DFT results

LiGdGeSiN4(100) in #82 / r²SCAN / surface energy γ: 2.04 J m⁻²
Ca2Cd2P2Se in #166 / a fit to the RPA's screening (on r²SCAN's bands) / inverse range of the dielectric screening: 1.24 Å⁻¹